rhombohedral Ta₄TiC₅ [R-3m, #166] by PET-OMat-S (machine-learned potential) -> lowest optical phonon at the zone centre (negative if imaginary) 79.18 cm⁻¹
tetragonal NiAg₆Al [P4/mmm, #123] by EAM (force field) -> lowest optical phonon at the zone centre (negative if imaginary) 81.43 cm⁻¹
Fe4Co3Mn [Pmmm] by PET-OMat-S (machine-learned potential) -> lowest optical phonon at the zone centre (negative if imaginary) 155.4 cm⁻¹
NaK3ZrSe2S2 [Cmm2] by PET-MAD-S 1.6+D3(BJ) (machine-learned potential) -> lowest optical phonon at the zone centre (negative if imaginary) 27.61 cm⁻¹
orthorhombic MgRuIn [Amm2, #38] by DFT-HSE06 -> lowest optical phonon at the zone centre (negative if imaginary) 72.65 cm⁻¹
rhombohedral ZrSi₇C₃Ge₅ [R3m, #160] by PET-MAD-S 1.6 (machine-learned potential) -> lowest optical phonon at the zone centre (negative if imaginary) 16.47 cm⁻¹
cubic TiMo₂ [Fd-3m, #227] by DFT-PBEsol -> lowest optical phonon at the zone centre (negative if imaginary) 157.8 cm⁻¹
tetragonal Pd₅PbSb [P4/mmm, #123] by PET-MAD-S 1.6 (machine-learned potential) -> lowest optical phonon at the zone centre (negative if imaginary) 76.37 cm⁻¹
rhombohedral SrNiCl₆ [R-3, #148] by LDA+U -> lowest optical phonon at the zone centre (negative if imaginary) 74.71 cm⁻¹
triclinic C₆H₁₀N₂₂O₄ [P-1, #2] by PET-OMAD-S+D3(BJ) (machine-learned potential) -> lowest optical phonon at the zone centre (negative if imaginary) 52.43 cm⁻¹
rhombohedral Ag₃TaS₃Te [R3m, #160] by DFT-PBEsol -> lowest optical phonon at the zone centre (negative if imaginary) 45.04 cm⁻¹, mean electronic relative permittivity 5.703, long-wavelength refractive index (mean over directions) 2.388, birefringence (extraordinary less ordinary index) -0.058
rhombohedral ZnSiO₃ [R32, #155], -1.5% biaxial strain in the (0001) plane by DFT-PBEsol -> lowest optical phonon at the zone centre (negative if imaginary) 95.78 cm⁻¹, mean electronic relative permittivity 3.850, long-wavelength refractive index (mean over directions) 1.962, birefringence (extraordinary less ordinary index) -0.033 [measured: unstrained ZnSiO3 (amorphous): refractive index 1.65 (at 589 nm)]
Mn6GaSn [P4/mmm] by MACE-MPA-0 (machine-learned potential) (remark: not the ground state) -> lowest optical phonon at the zone centre (negative if imaginary) 100.5 cm⁻¹
triclinic Cd₂As₂O₇ [P-1, #2] by MACE-MPA-0 (machine-learned potential) -> lowest optical phonon at the zone centre (negative if imaginary) 21.57 cm⁻¹
tetragonal MnAgTl₂Te₄ [I-42m, #121] by DFT-r2SCAN -> lowest optical phonon at the zone centre (negative if imaginary) -60.11 cm⁻¹
orthorhombic Sc₆CoZn₅ [Immm, #71] by PET-OMat-S (machine-learned potential) -> lowest optical phonon at the zone centre (negative if imaginary) 62.93 cm⁻¹
Te2I [C2/m] by r2SCAN+D3(BJ) -> lowest optical phonon at the zone centre (negative if imaginary) 32.22 cm⁻¹
monoclinic La₅ScAs₆ [C2/m, #12] by PET-OMAD-S (machine-learned potential) -> lowest optical phonon at the zone centre (negative if imaginary) 60.58 cm⁻¹
C4F4S3 [P-1] by HSE06+D3(BJ) -> lowest optical phonon at the zone centre (negative if imaginary) 29.07 cm⁻¹
orthorhombic BaYLiSSe₂ [Cmcm, #63] by SevenNet-l3i5+D3(BJ) (machine-learned potential) -> lowest optical phonon at the zone centre (negative if imaginary) 58.17 cm⁻¹
tetragonal Cs₂WBr₄I₂ [I4/mmm, #139] by SevenNet-l3i5 (machine-learned potential) -> lowest optical phonon at the zone centre (negative if imaginary) 21.27 cm⁻¹
VPd3 [P63/mmc] by PET-OMat-S (machine-learned potential) -> lowest optical phonon at the zone centre (negative if imaginary) 48.80 cm⁻¹
cubic NaCaCoH₆ [F-43m, #216] by MACE-MPA-0 (machine-learned potential) -> lowest optical phonon at the zone centre (negative if imaginary) 170.1 cm⁻¹
UIr2Ge2 [I4/mmm], +1% biaxial strain in the (001) plane by DFT-PBEsol (remark: not the ground state) -> lowest optical phonon at the zone centre (negative if imaginary) 89.10 cm⁻¹